Computed values

| crystal | case | theory | remark | ⁷¹Ga quadrupolar coupling constant C_Q [MHz] | EFG asymmetry parameter η |
|---|---|---|---|---|---|
| low-density non-crystalline InGaZnO4 (mass density 5.24 g/cm³) | Ga atom (neighbours O at 1.85, 1.88, 2.02 and 2.09 Å; H at 1.68 Å; nearest metal Zn at 3.13 Å; 1.68 Å from the defect) at an O vacancy holding one H (charge -1; as H on metal; the missing O was bonded to 1 In, 1 Ga and 1 Zn; nearest metals Zn at 1.5 Å, Ga at 1.9 Å, In at 2.2 Å, Zn at 2.7 Å and In at 3.1 Å) | DFT-r2SCAN | such values missed their lab check; a learned potential made the glass; metals trap two of the electrons, and in HSE06 such forms are almost never as stable as charge +1; the sign means little, as η is near 1 | -12.3 | 0.89 |